{"formula": "Si2CN4", "sg": "Aea2, No. 41", "case": "beryllium replacing silicon", "xc": "HSE", "d_min(Be–N), q = -2 [Å]": 1.69, "Be off-site displacement, q = -2 [Å]": 0.02}